First-principles data

According to r²SCAN, an ordered alloy with Pd substituting for 1 of 16 Cu atoms in Cu (Fm-3m) (neutral Cu15Pd cell of space group Im-3m, uniaxial tension along [110], other stress components relaxed) has a transverse strain perpendicular to the loading direction and to [001] at 10% tensile strain of 2.4 %.